rhombohedral Mn3FeGe4 [R3], P = 2 GPa; GGA-PBE; (V − V0)/V0: -1.284 %
trigonal TaNBr [P3m1], P = 1.5 GPa; PBE+D3(BJ); (V − V0)/V0: -2.569 %
tetragonal RuNiAl3 [I4mm], P = 7.5 GPa; GGA-PBE; (V − V0)/V0: -4.191 %
Al3B3N4As2 [P3m1], at 4.5 GPa; r2SCAN+D3(BJ); (V − V0)/V0: -8.695 %
trigonal In3Al3N4P2 [P3m1], P = 9 GPa; r²SCAN; (V − V0)/V0: -6.315 %
tetragonal NaEuZn2 [P4/mmm], P = 1.5 GPa; GGA-PBE; (V − V0)/V0: -5.828 %
Li2TaNbO6 [R3], at 10 GPa; GGA-PBE; (V − V0)/V0: -9.721 %
rhombohedral Zr2Co2PSb [R3m], P = 4.5 GPa; GGA-PBE; (V − V0)/V0: -2.820 %
tetragonal ordered Zr0.5Ti0.5O2 [P-4m2], P = 6 GPa; GGA-PBE; (V − V0)/V0: -3.619 %
tetragonal PbTi2SnO6 [P4/mmm], P = 1.5 GPa; r²SCAN; (V − V0)/V0: -0.763 %
tetragonal SnHfO2S [P4/mmm], P = 4 GPa; r²SCAN; (V − V0)/V0: -2.993 %
tetragonal La2MnAlO6 [P4/mmm], P = 10 GPa; GGA-PBEsol; (V − V0)/V0: -4.513 %
hexagonal diamond (C), P = 2 GPa; GGA-PBEsol; (V − V0)/V0: -0.439 %
hexagonal MoReS4 [P-6m2], P = 1 GPa; PBE+D3(BJ); (V − V0)/V0: -1.925 %
trigonal Cd4Zn2S5Te [P3m1], P = 0.5 GPa; GGA-PBE; (V − V0)/V0: -0.922 %
Mo3Sb2 [R-3m], at 9 GPa; r²SCAN; (V − V0)/V0: -5.730 %